Computed values

Compound & Space group & Case & Functional & Remark & Result \\
\hline
Cu$_3$AsS$_4$ & No. 215 & ε_[110] = -1%, uniaxial & PET-OMat-S (machine-learned potential) & - & E(ε) − E(0) 0.525 meV/atom; uniaxial tensile stress (negative in compression) -0.845 GPa \\
HfZrO$_4$ & No. 119 & (001)-plane biaxial strain: +0.75% & vdW-DF-C09 & - & E(ε) − E(0) 1.286 meV/atom; average in-plane normal stress (+ tensile, − compressive) 1.910 GPa \\
Na$_2$CuAs & No. 63 & ε_[001] = -2%, uniaxial & PBEsol & - & E(ε) − E(0) 1.394 meV/atom; uniaxial tensile stress (negative in compression) -1.114 GPa \\
Be$_3$ZnSeTe$_3$ & No. 6 & +2% equibiaxial strain in (100), other strain components zero & GFN1-xTB (tight binding) & - & E(ε) − E(0) 10.05 meV/atom; average in-plane normal stress (+ tensile, − compressive) 3.492 GPa \\
CaSn$_2$S$_3$ & No. 139 & ε_[100] = +1%, uniaxial & r²SCAN & - & E(ε) − E(0) 0.498 meV/atom; uniaxial tensile stress (negative in compression) 0.770 GPa \\
MgNiO2 & I41/amd & +2% biaxial strain in the (001) plane, other dimensions held & rigid-ion Morse (force field) & not the ground state & E(ε) − E(0) 9.164 meV/atom; average in-plane normal stress (+ tensile, − compressive) 7.357 GPa \\
SiSn & No. 187 & (0001)-plane biaxial strain: +2% & TM & - & E(ε) − E(0) 9.986 meV/atom; average in-plane normal stress (+ tensile, − compressive) 2.790 GPa \\
CaPb$_2$SnTe$_4$ & No. 123 & (001)-plane biaxial strain: +2.4% & MACE-MPA-0 (machine-learned potential) & - & E(ε) − E(0) 11.12 meV/atom; average in-plane normal stress (+ tensile, − compressive) 2.051 GPa \\
Ca$_3$Al$_2$As$_4$ & No. 15 & (010)-plane biaxial strain: -2.4% & r²SCAN & - & E(ε) − E(0) 10.90 meV/atom; average in-plane normal stress (+ tensile, − compressive) -3.173 GPa \\
MgZnO2 & P-3m1 & +1% uniaxial strain along [0001] & PET-OMat-S (machine-learned potential) & - & E(ε) − E(0) 0.799 meV/atom; uniaxial tensile stress (negative in compression) 2.610 GPa \\
Y$_2$ScInN$_4$ & No. 99 & +2% equibiaxial strain in (001), other strain components zero & PBEsol & - & E(ε) − E(0) 12.16 meV/atom; average in-plane normal stress (+ tensile, − compressive) 7.251 GPa \\
wurtzite ZnO & P63mc & +1% uniaxial strain along [11-20] & Tersoff (force field) & - & E(ε) − E(0) 0.352 meV/atom; uniaxial tensile stress (negative in compression) 0.761 GPa \\
InGaN$_2$ & No. 156 & ε_[0001] = -2%, uniaxial & GFN1-xTB (tight binding) & - & E(ε) − E(0) 2.603 meV/atom; uniaxial tensile stress (negative in compression) -2.722 GPa \\
rhombohedral BaTiO3 & R3m & +2.4% biaxial strain in the (0001) plane & r²SCAN+rVV10 & - & E(ε) − E(0) 14.60 meV/atom; average in-plane normal stress (+ tensile, − compressive) 7.136 GPa \\
TaPtSe3Te & Cm & -1.2% biaxial strain in the (100) plane & r²SCAN+D3(BJ) & - & E(ε) − E(0) 2.769 meV/atom; average in-plane normal stress (+ tensile, − compressive) -1.567 GPa \\
CdHOBr & No. 186 & (0001)-plane biaxial strain: +4.5% & r²SCAN & - & E(ε) − E(0) 18.62 meV/atom; average in-plane normal stress (+ tensile, − compressive) 3.825 GPa \\
wurtz-stannite Cu$_2$CdSiS$_4$ & - & ε_[010] = +0.75%, uniaxial & SevenNet-0 (machine-learned potential) & - & E(ε) − E(0) 0.205 meV/atom; uniaxial tensile stress (negative in compression) 0.445 GPa \\
cubic perovskite KTaO$_3$ & - & ε_[110] = +1.5%, uniaxial & r²SCAN & - & E(ε) − E(0) 2.539 meV/atom; uniaxial tensile stress (negative in compression) 4.483 GPa \\
NaAgYInI$_6$ & No. 146 & (0001)-plane biaxial strain: -1% & PET-MAD-S 1.6 (machine-learned potential) & - & E(ε) − E(0) 0.557 meV/atom; average in-plane normal stress (+ tensile, − compressive) -0.229 GPa \\
Cd$_2$GeSe$_4$ & No. 121 & (001)-plane biaxial strain: +0.8% & MACE-MPA-0 (machine-learned potential) & - & E(ε) − E(0) 0.262 meV/atom; average in-plane normal stress (+ tensile, − compressive) 0.172 GPa \\
In$_4$P$_3$As & No. 156 & ε_[0001] = +2.4%, uniaxial & PET-MAD-S 1.6 (machine-learned potential) & - & E(ε) − E(0) 4.970 meV/atom; uniaxial tensile stress (negative in compression) 2.551 GPa \\
Fe$_3$Ge & No. 221 & ε_[111] = -3%, uniaxial & SevenNet-0 (machine-learned potential) & - & E(ε) − E(0) 6.794 meV/atom; uniaxial tensile stress (negative in compression) -6.157 GPa \\
AgCd$_2$InS$_4$ & No. 121 & (001)-plane biaxial strain: -3% & r²SCAN & - & E(ε) − E(0) 6.667 meV/atom; average in-plane normal stress (+ tensile, − compressive) -1.453 GPa \\
α-CuGaO$_2$ & - & (10$\bar{1}$0)-plane biaxial strain: +0.5% & PET-OMat-S+D3(BJ) (machine-learned potential) & - & E(ε) − E(0) 0.640 meV/atom; average in-plane normal stress (+ tensile, − compressive) 1.839 GPa \\
MgGeP$_2$ & No. 122 & (100)-plane biaxial strain: -2% & SevenNet-0 (machine-learned potential) & - & E(ε) − E(0) 3.802 meV/atom; average in-plane normal stress (+ tensile, − compressive) -1.346 GPa \\
MgZnTe2 & P-4m2 & +2.4% uniaxial strain along [001] & PBEsol+D3(BJ) & - & E(ε) − E(0) 1.738 meV/atom; uniaxial tensile stress (negative in compression) 0.826 GPa \\
ScGaAl$_2$N$_4$ & No. 25 & (001)-plane biaxial strain: +1% & PET-OMAD-S (machine-learned potential) & - & E(ε) − E(0) 1.383 meV/atom; average in-plane normal stress (+ tensile, − compressive) 1.875 GPa \\
GaAl$_3$N$_4$ & No. 156 & ε_[0001] = +0.75%, uniaxial & CHGNet 0.3.0 (machine-learned potential) & - & E(ε) − E(0) 0.453 meV/atom; uniaxial tensile stress (negative in compression) 1.815 GPa \\
B$_4$PAsSb$_2$ & No. 160 & ε_[11$\bar{2}$0] = -0.5%, uniaxial & LDA & - & E(ε) − E(0) 0.316 meV/atom; uniaxial tensile stress (negative in compression) -1.310 GPa \\
Lu$_2$BiAsO$_8$ & No. 5 & (001)-plane biaxial strain: +2.4% & PBEsol & doubtful: the cells may differ in a second way, such as a distortion that only some of them made, so their differences needn't come from the stated change & E(ε) − E(0) 5.595 meV/atom; average in-plane normal stress (+ tensile, − compressive) 3.980 GPa \\
MgZnSe$_2$ & No. 160 & (0001)-plane biaxial strain: -1.2% & SevenNet-l3i5 (machine-learned potential) & - & E(ε) − E(0) 1.968 meV/atom; average in-plane normal stress (+ tensile, − compressive) -1.045 GPa \\
B$_2$NP & No. 31 & ε_[010] = -0.75%, uniaxial & PBEsol+D3 & - & E(ε) − E(0) 0.859 meV/atom; uniaxial tensile stress (negative in compression) -4.309 GPa \\